Computed values

Compound & Space group & System & Functional & Remark & Result \\
\hline
tetragonal Cr$_3$WSb$_8$ & No. 89 & -2.4% biaxial strain in the (110) plane & r²SCAN & without LO-TO splitting & highest Γ-point phonon frequency 225 cm-1 \\
monoclinic ZrWSn$_2$S$_8$ & No. 12 & - & PET-MAD-S 1.6 (machine-learned potential) & - & lowest optical phonon frequency at Γ (imaginary shown as negative) 45.51 cm-1 \\